DFT results

r²SCAN run on amorphous In-Ga-Zn-O (In:Ga:Zn = 1:2:1), O atom (bonded to 1 Ga and 2 Zn; to 1 In, 1 Ga and 2 Zn without the defect; 2.63 Å from the defect) at interstitial H (charge +1; as a hydroxyl; nearest metals Ga at 2.5 Å, In at 2.7 Å, Zn at 2.7 Å, In at 2.9 Å and Ga at 2.9 Å) (remark: not checked against measurements; a learned potential made the glass; without the cell's charged background, about 0.2 eV higher per unit of positive charge; with the core hole its sign may differ) finished: initial-state ΔBE(O 1s) vs. the O mean in the defect-free film = -0.10 eV, initial-state O 1s core-level binding energy shift relative to the same atom in the defect-free structure = 0.11 eV
GGA-PBEsol run on Cu vacancy on Al/Cu-terminated θ-CuAl2(101), top atoms shifted to the lowest form found in the cut's own cell (remark: not checked against measurements; this form of the face wouldn't be stable in equilibrium) finished: effective formation energy, measured from the perfectly stoichiometric bulk crystal at 300 °C = 0.18 eV
r²SCAN run on amorphous In-Ga-Zn oxide (In:Ga:Zn = 4:2:3), In atom (neighbours O at 2.13, 2.14, 2.15, 2.24, 2.25 and 2.41 Å; nearest metal Ga at 3.04 Å), defect-free, quenched sample 6 (remark: not checked against measurements; a learned potential made the glass) finished: initial-state ΔBE(In 1s) vs. the In mean in the defect-free film = 0.30 eV
r²SCAN run on V_O near the a-HfO₂/a-InGaZnO₄ interface, 5.7 Å into the amorphous HfO2 from interface 1, total charge +2, reaction: H in the O vacancy + H on a nearby anion → the vacancy + H2 (remark: one path at one site in one model; the reactants have a lower arrangement; not checked against measurements) finished: energy barrier from the initial state to the transition state = 0.41 eV
r²SCAN+rVV10 run on Ru(0001) (clean surface), tricarbonyl(trimethylenemethane)ruthenium adsorbed on a full inhibitor layer of methanesulfonic acid (bound by MeSO3H → CH3SO3* + ½ H2; 5.7 per nm²), less one molecule per cell,, 1.57 nm² cell (remark: not checked against measurements) finished: molecular E_ads, negative for exothermic adsorption = -0.66 eV
r²SCAN+rVV10 run on W(110) (clean surface), reaction Ru(EtCp)2 → C14H17Ru* + H* (by C-H scission; Ru(EtCp)2 = bis(ethylcyclopentadienyl)ruthenium) at a full inhibitor layer of aniline (bound by aniline → C6H6N* + ½ H2; 2.0 per nm²), less one molecule per cell,, 1.48 nm² cell (remark: not checked against measurements) finished: E_TS relative to the separated reactants = -2.94 eV, E_TS − E_IS, with the adsorbed state as initial state (IS) = 0.41 eV, ΔE_TS, inhibited minus uninhibited surface, each at its best site = 1.08 eV, reaction energy with the products still adsorbed, referenced to the separated reactants = -3.91 eV
scalar-relativistic r²SCAN run on isolated neutral C–Re atom pair, lowest electronic state found finished: ε_HOMO(R = 1.1 Å) = -4.61 eV, ε_HOMO(R = 1.2 Å) = -4.95 eV, ε_HOMO(R = 1.3 Å) = -5.25 eV, ε_HOMO(R = 1.4 Å) = -5.50 eV, ε_HOMO(R = 1.5 Å) = -5.68 eV
r²SCAN run on S substituting for Si at the coincidence interface of tetragonal MoSi2(110) with N-terminated WC-type TaN(0001), substituting for Si 1.1 Å from the interface plane, one solute atom per 0.71 nm², matched at 4:9 surface cells, rotated by 0.1°, TaN strained by 2.8% and 2.5% (remark: not checked against measurements; an idealized interface, with no sites tried inside the TaN; the solute relaxes over 1 Å off that site) finished: solute binding energy relative to a substitutional site in bulk MoSi₂, negative if bound = -1.03 eV